Compound & Space group & System & Functional & Remark & Result \\
\hline
gaseous Cu(hfac)(PMe3) & - & hfac: hexafluoroacetylacetonato & PBE0-D3(BJ) & - & dipole moment μ 7.34 D; highest occupied molecular orbital eigenvalue, ε$_{HOMO}$ -6.53 eV; calculated HOMO-LUMO separation 4.59 eV; ZPVE 476.6 kJ mol⁻¹; standard entropy S° at 298 K 641 J/(mol K); wavenumber of the strongest IR-active mode in the harmonic approximation 1230 cm^-1 \\
the reaction Mo(C6H6)* → Mo* + C6H6* on Mo(111) & - & - & harmonic transition-state theory on rev-vdW-DF2 & this method missed its lab check on barriers; the saddle has no imaginary mode on a rigid slab; an earlier saddle may be higher & log10(k$_1$/s⁻¹), forward step, T = 200 °C 3.8; log10(k$_1$/s⁻¹), forward step, T = 300 °C 5.3; log10(k$_1$/s⁻¹), forward step, T = 400 °C 6.4; common logarithm of the rate constant of the back reaction in s⁻¹ per site, at 300 °C and unit coverages 8.6 \\
rock-salt LaSb & Fm-3m & r2SCAN structure & PBEsol + Boltzmann transport with a constant relaxation time & the same calculation in r2SCAN missed its lab check on Hall coefficients for a constant mean free path; without dispersion, so weakly bound layers or chains may lie too far apart & ordinary Hall coefficient R$_0$ in the weak-field limit at 295 K (negative for electron-like carriers) -61.7 ×10⁻¹⁰ m³/C \\
Mo_i in amorphous Ga$_2$O$_3$ & - & net charge +4, mean of the cells & r2SCAN+rVV10 on r2SCAN geometries & not checked against measurements; a learned potential made the glass; a saddle is unconfirmed; a lower path may be missing & E$_m$ for migration 10 Å away from the lowest-energy site 5.26 eV \\
OH-functionalized amorphous SiO$_2$ at 4.1 OH/nm² & - & etch step (*O)3SiF + CF2(g) → (*O)2SiF-CF2-*O (CF2 inserting into the Si-O back bond), at a site with one Si that starts bonded to F at 1.56, O at 1.61, O at 1.62 and O at 1.63 Å, whose 1.61 Å bond breaks, 1.45 nm² cell & r2SCAN+rVV10 & one patch of a glass that a learned potential made; one site of one small amorphous model; the surface is metastable, as it has a lower form; charges from the smooth valence density & q$_{Bader}$(reacting Si) at the TS 3.22 e; q$_{Bader}$(reacting O) at the TS -1.47 e; q$_{Bader}$(reacting C) at the TS 1.21 e \\
the reaction HCHO* → CH2* + O* on Co(0001) & - & - & optB88-vdW//rev-vdW-DF2 & the same calculation in rev-vdW-DF2 missed its lab check & E$_a$ from the adsorbed reactant 0.66 eV; TS energy vs. gas-phase reactant -0.37 eV \\
overlayer of CH$_3$O on Si-terminated NiSi$_2$(111) & - & cell cross-section 1.15 nm^2 & rev-vdW-DF2 & not checked against measurements; the surface itself rearranges; may be far too high, as forms that rebuild the surface were set aside & integral formation energy per adsorbate at 11.3 nm⁻² coverage, vs. CH$_4$(g), H$_2$O(g) and H$_2$(g) 0.56 eV \\
monoclinic HfO$_2$($\bar{1}$11) with hydroxyl coverages of 2.3 OH/nm² (terminal) and 2.3 OH/nm² (bridging) & - & reaction O-H* + HfBr4 → O-HfBr3* + HBr (first ligand exchange), periodic surface cell, 1.31 nm² & HSE06-D3(BJ)//r2SCAN+rVV10 & not checked against measurements; other bonds change too & energy change on going from the separated reactants to the separated products -2.18 eV; reaction energy from separated reactants to adsorbed products, before desorption -2.91 eV; desorption energy of the gas-phase product 0.73 eV \\
gas-phase reaction GaMe2(OMe) → GaMe(OMe) + Me & - & - & a collision-limit estimate on CCSD(T)//PBE0-D3(BJ) & not checked against measurements & upper limit of log10 k∞ (k∞ in s⁻¹) at 200 °C -16.7; upper limit of log10 k∞ (k∞ in s⁻¹) at 300 °C -10.6; upper limit of log10 k∞ (k∞ in s⁻¹) at 400 °C -6.3 \\
polar orthorhombic (Pca2_1) ZrO$_2$, La on 6.25% of cation sites, Al on 6.25% of cation sites, compensating O vacancies on 3.12% of O sites & - & fully relaxed, single Zr$_{28}$La$_2$Al$_2$O$_{62}$ SQS & r²SCAN & not checked against measurements; the polar phase is strongly distorted & mean high-frequency relative permittivity 4.82 \\
Cu2 Mo3 Se4 & P$\bar{1}$, triclinic & r²SCAN geometry, a < b < c setting & LAK + Boltzmann transport with a constant mean free path & not checked against measurements & three-axis average of the transverse orbital MR at a field-mean free path product of 100 T nm 2.2 %; three-axis average of the transverse orbital MR at a field-mean free path product of 1000 T nm 62 %; orbital Δρ$_∥$/ρ$_0$ averaged over three axes at Bℓ = 100 T·nm 1.3 %; orbital Δρ$_∥$/ρ$_0$ averaged over three axes at Bℓ = 1000 T·nm 28 % \\
ZnSe (zinc monoselenide) & F$\bar{4}$3m, cubic & γ-line for a rigid shift of 1/6[11$\bar{2}$] on the (111) plane, glide set, hole-doped to 10×10²⁰ h⁺/cm³ & r²SCAN & not checked against measurements & γ$_{usf}$ with in-plane atomic positions held fixed and relaxation along the plane normal 625 mJ/m²; normalized displacement at the GSFE curve maximum, with atoms relaxed only normal to the fault plane 0.5; τ$_{max}$ (relaxed only along the normal) 9.33 GPa; generalized stacking fault energy (GSFE) at the end of the slip path, relaxed only normal to the fault plane 20.0 mJ/m² \\
Si & Fd-3m & under a constant hydrostatic pressure of 8 GPa, in tension along [111], other stresses relaxed, stress and strain counted from the hydrostatic state & RPBE & - & true stress at 1% elongation 1.94 GPa; true stress at 2.5% elongation 4.80 GPa; true stress at 5% elongation 9.47 GPa; true stress at 7.5% elongation 13.9 GPa; true stress at 10% elongation 17.9 GPa; true stress at 12.5% elongation 21.4 GPa \\
electron-attachment-induced cleavage of vapor-phase CS$_2$ into neutral CS and the atomic sulfur anion & - & - & B2GP-PLYP-D3(BJ)//ωB97X-D3(BJ) & not checked against measurements & E$_{th}$ (thermochemical, 0 K) 2.68 eV \\
free-standing brookite TiO$_2$(001) slab with 7 cation layers & - & indices based on a 9.2 × 5.4 × 5.1 Å unit cell, bare surfaces & r2SCAN+rVV10 & not checked against measurements & magnitude of the in-plane cation–anion polar displacement at the film center 0.026 angstrom; magnitude of the out-of-plane cation–anion polar displacement at the film center 0.000 angstrom \\
the reaction Si(CH3)2(OC(CH3)(CHC(CH3)(O)))* → acac* + Si(CH3)2* on Ir(111) & - & acac: acetylacetonate & harmonic transition-state theory on optB88-vdW//rev-vdW-DF2 & the same calculation in rev-vdW-DF2 missed its lab check on barriers & log10(k$_1$/s⁻¹), forward step, T = 200 °C 4.8; log10(k$_1$/s⁻¹), forward step, T = 300 °C 6.2; log10(k$_1$/s⁻¹), forward step, T = 400 °C 7.2; common logarithm of the rate constant of the back reaction in s⁻¹ per site, at 300 °C and unit coverages 8.2 \\
CoSi$_2$ (cobalt disilicide) & Fm$\bar{3}$m, cubic & freestanding [100]-oriented nanowire, 0.85 nm in diameter,, 24-atom Co$_8$Si$_{16}$ repeat unit & r²SCAN & not checked against measurements; magnetic here, unlike the bulk, perhaps spuriously & E − E$_{bulk}$ per atom at 0 K 0.811 eV/atom; energy relative to bulk, normalised to the nominal surface area (T = 0 K) 2.20 J m⁻² \\
vapor-phase conversion of MoO$_2$Br$_2$ and SiH(CH$_3$)$_3$ into MoH(O)$_2$Br and SiBr(CH$_3$)$_3$ by exchange of ligands & - & - & CCSD(T)//ωB97X-D3(BJ) & not checked against measurements & reaction enthalpy ΔH$_r$ (298 K) 26.7 kJ mol⁻¹ \\
Cu$_2$O(100) with 5.6×10¹⁴ cm⁻² bridging OH (copper native oxide model) & - & reaction O-H* + Ru(PhEt)(Et-chd) → O-Ru(Et-chd)(PhEt·H)* (Ru(PhEt)(Et-chd) = (1-ethyl-1,4-cyclohexadiene)(ethylbenzene)ruthenium), simulation cell cross-section 1.43 nm² & rev-vdW-DF2//r2SCAN+rVV10 & not checked against measurements & final-state energy with products adsorbed, relative to reactants at infinite separation 0.08 eV \\
rupture of the Si–O bond of the HSQ model compound SiH$_2$(OH)–OSiH$_3$ by the combined action of HF and H$_3$O⁺ in aqueous media & - & associative reaction path, 1 M etchant as a preformed complex, 3 added explicit waters & ωB97M-V/C-PCM//B3LYP-D4 & this method missed its lab check & relative Gibbs energy of the pre-reactive complex (25 °C, separated reactants as zero) 30.7 kJ mol⁻¹; Gibbs free energy of the first transition state (Si-F bond formation and 3 H transfers) relative to the separated reactants at 25 °C 64.8 kJ mol⁻¹; Gibbs free energy of the first intermediate (adduct) relative to the separated reactants at 25 °C 20.1 kJ mol⁻¹; second-intermediate free energy referenced to the free reactants (adduct, 25 °C) 63.5 kJ mol⁻¹; free energy of adduct intermediate IM3 with respect to the isolated reactants at 25 °C 26.4 kJ mol⁻¹; Gibbs free energy of the product complex relative to the separated reactants at 25 °C 14.3 kJ mol⁻¹ \\
ZrO$_2$:Al (Pca2₁, 6.25% cation-site substitution, 1.56% of O sites vacant for charge balance) & - & (001) film, equibiaxial strain -3%, one SQS realization, cell contents Zr$_{30}$Al$_2$O$_{63}$ & PBEsol & not checked against measurements & mean static dielectric constant at fixed strain 26.6; static relative permittivity ε$_r$ along the film normal at constant strain 33.4; mean high-frequency relative permittivity 5.42; ε$_{11}$^S (static, a = long axis) 20.9; b-axis static k value at fixed strain 25.5; static k value along the polar c axis at fixed strain 33.4 \\
[Sn(H$_2$PO$_4$)(H$_2$O)$_4$]⁺(aq) & - & roughly square pyramidal, singlet, ligand bound by 1 phosphoryl O, protonated at phosphoryl O ×2; ligand, in any protonation state: phosphate & B3LYP-D4/C-PCM with no outer waters & - & bond length from Sn to the ligand's phosphoryl O 2.188 Å; shortest tin–water bond length 2.530 angstrom; max. tin–water bond length r(Sn–O$_w$) 2.544 angstrom \\
rock salt Al0.83Sc0.17N with Lu on 12.5% of the cation sites & - & stress-free, one quasi-random Al34Sc8Lu6N48 cell & HSE06 on r2SCAN+rVV10 geometries & not checked against measurements & valence band offset relative to the wurtzite phase (anion-aligned) 1.32 eV; E$_{CBM}$ − E$_{CBM}$(wurtzite), aligned at the anions -0.98 eV \\
amorphous In-Ga-Zn oxide (In:Ga:Zn = 2:1:1) & - & O atom (bonded to 1 In, 1 Ga and 1 Zn; 2.99 Å from the defect) at an O vacancy holding one H (charge +1; as H on metal; the missing O was bonded to 1 In, 1 Ga and 1 Zn; nearest metals Zn at 1.7 Å, In at 2.1 Å, Ga at 2.5 Å, Ga at 3.0 Å and Zn at 3.6 Å) & r²SCAN & such values missed their lab check; a learned potential made the glass; includes a lasting rearrangement of the glass & ¹⁷O quadrupolar coupling constant C_Q 4.01 MHz; asymmetry parameter η of the electric field gradient tensor 0.18 \\
cyclo[CCH2CH2CHCHCH2CH2CH] adsorbed on Ru(0001) & - & - & optB88-vdW//rev-vdW-DF2 & the same calculation in rev-vdW-DF2 missed its lab check & formation energy relative to CH$_4$(g) and H$_2$(g) 6.27 eV \\
a-Si$_3$N$_4$ surface at coverages of 4.3 nm⁻² for NH$_2$ and 4.3 nm⁻² for NH & - & etch step (*N)2SiF2 + HF(g) + H2O(g) → (*N)SiF3 + *NH + H2O(g) (HF breaking the Si-N back bond, with H2O as the proton's relay; once the site has reacted with 1 HF), cleavage of the 1.73 Å bond of the Si initially coordinated by F at 1.59 and 1.61 Å and N at 1.73 and 1.75 Å, cell area 1.16 nm² & HSE06-D3(BJ)//r2SCAN+rVV10 & not checked against measurements; a better way to the gas may need less; its edge-sharing tetrahedra may be unusually reactive; one patch of a glass that a learned potential made; one site of one small amorphous model; the surface is metastable, as it has a lower form & desorption energy E$_{des}$ of the volatile product 0.53 eV \\
RhSi (rhodium monosilicide) & Pnma, orthorhombic & 0.2 at% Rh above stoichiometry & r2SCAN + transition-state theory with r2SCAN vibrations & this method missed its lab check on diffusion in compounds; a lower path may exist & activation energy for net-transport (non-tracer) diffusion of whole formula units along the a axis at 300 °C 2.22 eV; log10 of the mass-transport (not tracer) diffusion coefficient of whole formula units in cm²/s at 100 °C along the a axis -33.4; log10 of the mass-transport (not tracer) diffusion coefficient of whole formula units in cm²/s at 300 °C along the a axis -23.0; log10 of the mass-transport (not tracer) diffusion coefficient of whole formula units in cm²/s at 400 °C along the a axis -20.1; D$_0$ for net transport of whole formula units (not tracer), ∥ a 0.0003 cm²/s; activation volume for net-transport (non-tracer) diffusion of whole formula units along the a axis 0.88 atomic volumes \\
gaseous Al2Cl6 & - & name: aluminium trichloride dimer & ωB97M-V//ωB97X-D3(BJ) & - & Cl(3p) character of the attached electron's orbital in the anion's rearranged structure 44 %; Al(3p) character of the attached electron's orbital in the anion's rearranged structure 24 %; Al(3s) character of the attached electron's orbital in the anion's rearranged structure 19 %; weight of the added electron's orbital outside the occupied free-atom shells after rearrangement of the anion 12 %; spatial extent (rms radius) of the excess-electron orbital in the anion at its rearranged geometry 2.2 angstrom \\
one F atom replacing one O atom in amorphous In-Ga-Zn oxide (In:Ga:Zn atomic ratio 2:1:3) & - & fluoride-type F with three Zn nearest neighbors (2.00, 2.07, 2.19 Å), defect in the +1 state & r²SCAN & a learned potential made the glass & maximum harmonic wavenumber ν̃_max of the defect atoms, host held fixed 344 cm^-1; Bader partial charge on that fluorine -0.79 e \\
isolated neutral Mn–Hf atom pair & - & lowest state found, impact parameter b = 0, vs. E$_{cm}$ & scalar-relativistic LDA & not checked against measurements & minimum internuclear distance at a collision energy of 300 eV 0.829 angstrom; minimum internuclear distance at a collision energy of 1000 eV 0.626 angstrom; minimum internuclear distance at a collision energy of 3000 eV 0.4536 angstrom \\
lutetium-doped GaN, hexagonal BN-like polymorph with planarity enforced, 16.7% cation-site doping & - & pinned to the wurtzite polymorph's (0001) surface mesh, biaxial in-plane strain of -1%, cation disorder from a single Ga$_{40}$Lu$_8$N$_{48}$ SQS & HSE06 on r2SCAN+rVV10 geometries & not checked against measurements & total energy difference with respect to the wurtzite-phase film 509.0 meV per formula unit \\
H$_2$O* → OH* + H* on Rh(111) & - & - & harmonic transition-state theory on optB88-vdW//rev-vdW-DF2 & the same calculation in rev-vdW-DF2 missed its lab check on barriers & log10(k$_1$/s⁻¹), forward step, T = 200 °C 4.1; log10(k$_1$/s⁻¹), forward step, T = 300 °C 5.5; log10(k$_1$/s⁻¹), forward step, T = 400 °C 6.5; common logarithm of the rate constant of the back reaction in s⁻¹ per site, at 300 °C and unit coverages 5.8; log10 γ at 300 °C, γ = reaction probability per gas-surface collision -5.2 \\